DFT results

monoclinic BaSn3S6 (space group P2_1/m) was studied in r2SCAN+rVV10, where its elastic constant (C46) equals 4.2 GPa.
Within r2SCAN+rVV10, triclinic C5H9N9O2S (space group P-1) is found to have an elastic constant (C11) of 22.8 GPa, an elastic constant (C12) of 17.9 GPa, an elastic constant (C13) of 13.1 GPa, an elastic constant (C22) of 34.7 GPa, an elastic constant (C23) of 12.4 GPa and an elastic constant (C33) of 37.3 GPa.
Within r2SCAN meta-GGA, orthorhombic BaLa2TiN4 (space group Cmcm) is found to have an elastic constant (C11) of 184 GPa, an elastic constant (C12) of 60.5 GPa, an elastic constant (C13) of 70.4 GPa, an elastic constant (C22) of 177 GPa, an elastic constant (C23) of 65.6 GPa and an elastic constant (C33) of 196 GPa.
Fe4AlGe (space group Pmc21) was studied in r2SCAN meta-GGA, where its elastic constant (C44) equals 40.2 GPa, its elastic constant (C55) equals 61.2 GPa and its elastic constant (C66) equals 76.3 GPa.
monoclinic Mg5In5Ga2 (space group C2/m) was studied in r2SCAN meta-GGA, where its elastic constant (C11) equals 60.6 GPa, its elastic constant (C12) equals 40.9 GPa, its elastic constant (C13) equals 40.1 GPa, its elastic constant (C22) equals 74.6 GPa, its elastic constant (C23) equals 34.3 GPa and its elastic constant (C33) equals 72.6 GPa.
tetragonal Pd2Pt5Zn (space group I4/mmm) was studied in r2SCAN meta-GGA, where its elastic constant (C11) equals 297 GPa, its elastic constant (C12) equals 212 GPa, its elastic constant (C13) equals 190 GPa, its elastic constant (C33) equals 302 GPa, its elastic constant (C44) equals 86.7 GPa and its elastic constant (C66) equals 107 GPa.
Within r2SCAN meta-GGA, tetragonal Y2CoInC (space group P4/mmm) is found to have an elastic constant (C11) of 184 GPa, an elastic constant (C12) of 27.1 GPa, an elastic constant (C13) of 52.5 GPa, an elastic constant (C33) of 238 GPa, an elastic constant (C44) of 60.0 GPa and an elastic constant (C66) of 25.3 GPa.
L12 Pd3Pt was studied in r2SCAN meta-GGA, where its elastic constant (C11) equals 252 GPa, its elastic constant (C12) equals 179 GPa and its elastic constant (C44) equals 86.6 GPa.
CaCuW2O8 (space group P-1) was studied in r2SCAN meta-GGA, where its elastic constant (C11) equals 207 GPa, its elastic constant (C12) equals 91.0 GPa, its elastic constant (C13) equals 53.3 GPa, its elastic constant (C22) equals 188 GPa, its elastic constant (C23) equals 65.0 GPa and its elastic constant (C33) equals 75.7 GPa.
Within r2SCAN meta-GGA, W3Mo (space group Cmmm) is found to have an elastic constant (C11) of 541 GPa, an elastic constant (C12) of 195 GPa, an elastic constant (C13) of 192 GPa, an elastic constant (C22) of 507 GPa, an elastic constant (C23) of 226 GPa and an elastic constant (C33) of 506 GPa.
Within r2SCAN meta-GGA, ScCo2C (space group P6222) is found to have an elastic constant (C11) of 322 GPa, an elastic constant (C12) of 139 GPa, an elastic constant (C13) of 123 GPa, an elastic constant (C33) of 288 GPa and an elastic constant (C44) of 42.5 GPa.
Ba8AgO2 (space group C2/c) was studied in r2SCAN+rVV10, where its elastic constant (C46) equals 0.6 GPa.
orthorhombic SrSnO3 (space group Pnma) was studied in r2SCAN meta-GGA, where its elastic constant (C11) equals 269 GPa, its elastic constant (C12) equals 97.4 GPa, its elastic constant (C13) equals 109 GPa, its elastic constant (C22) equals 274 GPa, its elastic constant (C23) equals 117 GPa and its elastic constant (C33) equals 271 GPa.
Within r2SCAN+rVV10, triclinic C22H24CuN6O10 (space group P-1) is found to have an elastic constant (C24) of 4.1 GPa, an elastic constant (C25) of 4.6 GPa, an elastic constant (C26) of -1.8 GPa, an elastic constant (C34) of 0.8 GPa, an elastic constant (C35) of -1.2 GPa and an elastic constant (C36) of 1.3 GPa.
Within r2SCAN meta-GGA, Sr6Nb7O21 (space group R-3) is found to have an elastic constant (C11) of 320 GPa, an elastic constant (C12) of 120 GPa, an elastic constant (C13) of 142 GPa, an elastic constant (C33) of 300 GPa, an elastic constant (C44) of 123 GPa and an elastic constant (C14) of 17.3 GPa.
tetragonal C20H24Cl2N8Ru (space group I4) was studied in r2SCAN+rVV10, where its elastic constant (C11) equals 24.1 GPa, its elastic constant (C12) equals 8.4 GPa, its elastic constant (C13) equals 7.3 GPa, its elastic constant (C33) equals 14.6 GPa, its elastic constant (C44) equals 3.4 GPa and its elastic constant (C66) equals 2.7 GPa.